First-principles data

We ran HSE06 on an O vacancy with added N near the interface of amorphous Al2O3 on ZnO(11-20) (0.5 Å into the amorphous Al2O3 from interface 1) (remark: one site in one model) and found that its total spin magnetic moment (q = +1) is 0.00 μ_B, its shortest bond length of the N atom, to O, charge state +1 is 1.536 angstrom and its atomic charge of N in the intrinsic atomic orbital basis, charge state +1 is -0.80 e.
We ran G0W0@ωB97X-D3(BJ)//ωB97X-D3(BJ) on gaseous Cu(acac)(NH3) (name: (acetylacetonato)(ammine)copper) (remark: not checked against measurements) and found that its binding energy of occupied level 1 counted down from the HOMO, degenerate levels counted once is 7.0 eV, its binding energy of occupied level 2 counted down from the HOMO, degenerate levels counted once is 7.7 eV, its binding energy of occupied level 3 counted down from the HOMO, degenerate levels counted once is 8.4 eV, its binding energy of occupied level 4 counted down from the HOMO, degenerate levels counted once is 8.6 eV, its binding energy of occupied level 5 counted down from the HOMO, degenerate levels counted once is 9.6 eV and its binding energy of occupied level 6 counted down from the HOMO, degenerate levels counted once is 10.2 eV.
When a C atom (in CO; bonded to O, and to 2 Pt of the surface) of the adsorbed product of the step CoCp(CO)2 → Co(C5H5)(CO)* + CO* on pristine Pt(111) (0.94 nm⁻² coverage) is calculated with r2SCAN ΔSCF on r2SCAN+rVV10 geometries (remark: not checked against measurements; not fully relaxed in its magnetic state; the product may have lower forms), the C 1s binding energy plus the adsorbate-free surface's work function, minus the 1s binding energy of C bonded to O and Co in gas-phase CoCp(CO)2 is -0.97 eV, the initial-state part of the C 1s shift (relative to C bonded to O and Co in gaseous CoCp(CO)2, after adding the adsorbate-free surface's work function) is 1.82 eV and the final-state (screening) part of the C 1s shift (relative to C bonded to O and Co in gaseous CoCp(CO)2, after adding the adsorbate-free surface's work function) is -2.79 eV.
We ran TASK on r2SCAN+rVV10 geometries on a short-circuited Ru(0001)/wurtzite AlN(0001)/Ru(0001) capacitor (8 cation planes thick, hcp Ru strained to fit the film, abrupt single-domain model, with 1/3 N added for each outermost cation at its top interface) (remark: not checked against measurements) and found that its ΦBn(P↑) − ΦBn(P↓), averaged over both interfaces is 0.20 eV.
When v_O-v_O in ZrHfO4 (Pc) (Hf2Zr2-coordinated O site (⟨d⟩ 2.19 Å) and Hf2Zr2-coordinated O site (⟨d⟩ 2.19 Å), net magnetization 1 μB at charge +1, 0 μB at charge 0, charge +1 in a metastable form) is calculated with DD-r2SCAN (remark: such values missed their lab check), the 0 K emission peak width (FWHM) for capture of a CBM electron by the +1 charge state is 0.45 eV.
We ran r2SCAN+rVV10 on a top Cu atom (originally bonded to 3 I) carrying 2 py (py = pyridine) on CuI (110) (1.52 nm² slab cell) (remark: a state may be metastable; crowded by its periodic images; includes a rearrangement of the surface) and found that its net Bader charge on the Cu atom is 0.57 e, its total Bader charge on the ligands is 0.07 e, its Δz of the Cu atom (positive outward) is 2.23 angstrom, its shortest Cu-surface bond distance, d_min is 2.65 angstrom and its number of remaining Cu–surface bonds is 2.
We ran PBEsol at r2SCAN's lattice on Ta_Hf-H_i in HfO2 (Pca2_1) (charge -2, C1 symmetry, local vibrational mode: the 2nd highest of 3) and found that its ν_harm is 1288 1/cm.
When the Ru(acac)3* → Ru(CH3C(O)CHC(CH2)O)(acac)2* + H* step on ruthenium (0001) bearing 15.7 adsorbed Si atoms per nm² (1.59 nm² cell, acac: acetylacetonate) is calculated with RPBE//rev-vdW-DF2 (remark: this method puts whole depositions too far uphill; the search may have missed a lower arrangement of the layer), the energy of reaction with all species adsorbed separately is -0.42 eV.